Calculated properties

MgCd₃S₃Se (Pm) was studied in MS1, where its mean electron effective mass equals 0.18 m_e. Within WC, AgAuICl (Cm) is found to have a mean electron effective mass of 0.41 m_e.